r2SCAN on r2SCAN+rVV10 geometries run on O-covered Mo(110) (0.50 ML, threefold sites, 2×1), surface Mo atom (bonded to O and 10 Mo, and to Cl of the adsorbate; 1.1 Å below the adsorbate-free surface's top heavy atom) beside intact adsorbed AlMe2Cl, adsorbate coverage of 0.89 per nm² (remark: at best metastable, as a reacted form is lower) finished: Bader effective charge of molybdenum in the ground state = 0.51 e, q_Bader(Mo) with the core hole (hole charge included) = 0.07 e